Computed values

Si₀.₅₂La₀.₂₉Zr₀.₁₉O₁.₀₂₆N₀.₅₅₃ glass was studied in r²SCAN+rVV10 (remark: a learned potential made the glass), where its harmonic specific heat at 100 K equals 0.181 J g⁻¹ K⁻¹, its harmonic specific heat at 150 K equals 0.272 J g⁻¹ K⁻¹, its harmonic specific heat at 200 K equals 0.346 J g⁻¹ K⁻¹, its harmonic specific heat at 250 K equals 0.405 J g⁻¹ K⁻¹, its harmonic specific heat at room temperature equals 0.453 J g⁻¹ K⁻¹ and its harmonic specific heat at 400 K equals 0.519 J g⁻¹ K⁻¹.